First-principles data

- zinc-blende GaP (F-43m), Sb on Ga's site, charge 0, atom: P with 3 Ga at 2.32 to 2.36 Å and 1 Sb at 2.63 Å, 2.6 Å from the defect: PBEsol ΔSCF on r2SCAN geometries (remark: such values missed their lab check, which had only other elements; one k-point can split like atoms by about 0.3 eV) core-level P 2p binding-energy shift (relative to the perfect crystal) -0.43 eV